Compound & Symmetry & System & Theory & Remark & Result \\
\hline
SrBi2O4 & C2/m & +1.5% biaxial strain in the (100) plane & rVV10 & - & E_strain 2.073 meV atom⁻¹; mean in-plane stress σ_∥ (positive = tensile) 1.189 GPa \\
NbCo2Zn & Fm-3m & +2.4% biaxial strain in the (001) plane, other dimensions held & DFT-PBEsol & - & average DOS within approximately ±0.2 eV of the Fermi level 0.629 states/eV per atom; ⟨v_F⟩ 2.275 10⁵ m/s; spin polarization P close to the Fermi level 62.35 %; highest spin magnetic moment among all atomic sites 0.578 Bohr magnetons; E_strain 18.93 meV atom⁻¹; mean in-plane stress σ_∥ (positive = tensile) 9.641 GPa \\
HfNbMn2 & P4/mmm & - & PBEsol+DMFT & - & largest lasting magnetic moment of any d shell in the paramagnetic regime 0.330 Bohr magnetons; highest instantaneous on-site magnetic moment of the d electrons 1.899 Bohr magnetons; quasiparticle mass renormalization 1.399 \\
GaPt₆Mg & P4/mmm, tetragonal & - & MACE-MPA-0 (machine-learned potential) & without LO-TO splitting & highest-frequency Γ mode without LO–TO splitting 264 1/cm \\
Cd₃ZnBa & I4mm, tetragonal & in the BaZnIn₃ lattice & DFT-PBEsol & - & average DOS within approximately ±0.2 eV of the Fermi level 0.711 states/eV per atom \\
ZnSiN₂ (zinc silicon nitride) & I4̄2d, tetragonal & -2% isotropic strain within the (110) plane & DFT-r2SCAN & - & calculated E_g (direct) 3.856 eV \\
Hf4PdAl & I422 & - & DFT-PBEsol & - & average DOS within approximately ±0.2 eV of the Fermi level 1.036 states/eV per atom; Hill shear modulus 23.80 GPa; VRH-averaged elastic modulus E 67.31 GPa; C11 169.7 GPa; C12 113.2 GPa; C13 108.6 GPa \\
Ag₂SrP & I4̄m2, tetragonal & - & DFT-PBEsol & - & C44 -2.76 GPa; Drude plasma energy ħω_p averaged over directions 3.279 eV; ab-plane unscreened plasma frequency 2.935 eV; unscreened plasma frequency along c 3.877 eV; ρ_0λ averaged over transport directions 18.75 10⁻¹⁶ Ω m²; in-plane ρ_0 × λ (⊥ c) 20.98 10⁻¹⁶ Ω m² \\
SnZr₃ & P6₃/mmc, hexagonal & - & CHGNet 0.3.0 (machine-learned potential) & without LO-TO splitting & highest-frequency Γ mode without LO–TO splitting 134 1/cm \\
NiPt3 & Pm-3m & on the lattice of TaPt3 & DFT-PBEsol & without LO-TO splitting & highest-frequency Γ mode without LO–TO splitting 160 1/cm \\
CsRbLi2Te2 & P4mm & on the lattice of CsRbLi2Se2 & DFT-PBEsol & without LO-TO splitting & highest-frequency Γ mode without LO–TO splitting 375 1/cm \\
Pd₅Mg & Cmmm, orthorhombic & +2.4% (001) biaxial strain, out-of-plane dimension fixed & DFT-r2SCAN & - & average DOS within approximately ±0.2 eV of the Fermi level 1.025 states/eV per atom; E_strain 16.94 meV atom⁻¹; mean in-plane stress σ_∥ (positive = tensile) 6.909 GPa \\
AlTi₂ & P6̄2m, hexagonal & - & DFT-r2SCAN & without LO-TO splitting & highest-frequency Γ mode without LO–TO splitting 382 1/cm \\
GaTiSi & Cmcm, orthorhombic & [010] axis strained uniaxially by +0.8% & DFT-r2SCAN & - & calculated VBM–CBM gap 0.00 eV \\
CuBa₂O₂F & R3̄m, rhombohedral & +2% isotropic strain within the (0001) plane & r2SCAN+D3(BJ)-ATM & - & E_strain 3.152 meV atom⁻¹; mean in-plane stress σ_∥ (positive = tensile) 1.124 GPa \\
MnCoZn4 & P4/mmm & -1% uniaxial strain along [100] & DFT (LDA) & - & calculated VBM–CBM gap 0.00 eV \\